Calculated properties

| Crystal | Symmetry | System | Functional | Remark | Energy of formation [eV] |
|---|---|---|---|---|---|
| Y6RhTe2 | P31m | neutral Y-on-Te antisite, 27-atom cell, from the pure elements | PBEsol | - | 3.75 |
| MnAu5In | No. 123 | neutral In vacancy, 28-atom cell, from the pure elements | PET-OMat-S (machine-learned potential) | - | 1.42 |
| Ti4Rh5Cu | No. 123 | neutral Cu vacancy, 40-atom cell, from the pure elements | BEEF-vdW | doubtful: it includes the strain energy of another functional's geometry | 0.84 |
| Sc2Au2Zn3 | C2/m | neutral Sc vacancy, 28-atom cell, from the pure elements | PBEsol | - | 2.89 |
| PtInF6 | P-1 | neutral F vacancy (site 1 of 3), 32-atom cell, from the pure elements | HSE06 | doubtful: it includes the strain energy of another functional's geometry | 1.51 |
| Zr6BiSb | Pm-3 | neutral Bi-on-Sb antisite, 32-atom cell, from the pure elements | PBEsol | - | 0.76 |
| ordered Sc0.625Al0.375N | No. 99 | neutral Sc vacancy (site 3 of 4), 32-atom cell, from the pure elements | r2SCAN | - | 9.80 |
| MgRhCo2C | No. 123 | neutral C-on-Co antisite defect, 30-atom cell, from the pure elements | PBEsol | - | 2.79 |
| FrMnSb | No. 129 | neutral native Fr interstitial, 24-atom cell, from the pure elements | r2SCAN | - | 3.24 |
| Cd5Hg2S6Se | Imm2 | neutral Cd-on-Hg antisite (next to 4 S), 28-atom cell, from the pure elements | PET-OMat-S (machine-learned potential) | - | -1.04 |
| Sr2Pt4AlGe3 | No. 115 | neutral Pt vacancy (site 1 of 3), 30-atom cell, from the pure elements | r2SCAN+D3(BJ)+SOC | doubtful: it includes the strain energy of another functional's geometry | 1.29 |
| Hf3ZrSb2As2 | No. 156 | neutral As vacancy (next to 3 Hf and 3 Zr), 32-atom cell, from the pure elements | r2SCAN | - | 4.63 |
| ordered W0.75Mo0.25Ru3 | No. 25 | neutral Ru-on-W antisite defect (site 1 of 3), 32-atom cell, from the pure elements | PBEsol | - | 0.10 |
| Zr2TiC2 | No. 12 | neutral Ti vacancy, 30-atom cell, from the pure elements | r2SCAN | - | 4.62 |
| W4Mo3 | No. 160 | neutral W vacancy (next to 5 Mo and 3 W), 28-atom cell, Mo-rich | PET-OMat-S (machine-learned potential) | - | 3.05 |
| ordered Ga0.75Al0.25Sb | No. 6 | neutral Sb vacancy (site 4 of 4), 32-atom cell, from the pure elements | PET-MAD-S 1.6+D3(BJ) (machine-learned potential) | - | 3.63 |
| cristobalite-type germania | No. 92 | neutral native O interstitial, 24-atom cell, O-rich | HSE06 | - | 1.91 |
| Hf5C3Sn2 | No. 12 | neutral Sn vacancy, 30-atom cell, from the pure elements | PET-OMAD-S (machine-learned potential) | - | 2.36 |
| YRhAl4Ge2 | No. 166 | neutral Al-on-Ge antisite defect, 32-atom cell, from the pure elements | PBEsol | - | 1.40 |
| Rh3Al4 | No. 166 | neutral Rh vacancy (11-fold site), 28-atom cell, Rh-rich | r2SCAN | - | 2.25 |
| CoMoP2 | No. 194 | neutral Co vacancy, 32-atom cell, from the pure elements | rMS-RPBEl | doubtful: it includes the strain energy of another functional's geometry | 1.16 |
| Cd3HgZn4S8 | No. 6 | neutral interstitial F atom, 32-atom cell, from the pure elements | HSE06 | doubtful: it includes the strain energy of another functional's geometry | -0.72 |
| MgPb3S4 | No. 12 | neutral native Mg interstitial, 48-atom cell, from the pure elements | PET-OMat-S (machine-learned potential) | - | 0.41 |
| AgCu2I4 | I-4 | neutral Ag-on-Cu antisite (site 1 of 2), 35-atom cell, from the pure elements | MACE-MPA-0 (machine-learned potential) | - | 0.00 |